Crystal  Theory  Ta–C distance in the product (broken bond) [angstrom]  BO_Mayer(Ta–C) of the broken bond in the product  Ta–Ge internuclear separation for the product's new bond [angstrom]  Mayer bond order of the product's new tantalum–germanium bond  Ge–C internuclear separation for the product's new bond [angstrom]  Mayer bond order of the product's new germanium–carbon bond
insertion reaction Ta(CH3)3Cl2 + GeH2 → Ta(GeH2CH3)(CH3)2Cl2 in the gas phase  ωB97X-D3(BJ)  3.96  0.00  2.65  0.99  1.96  1.07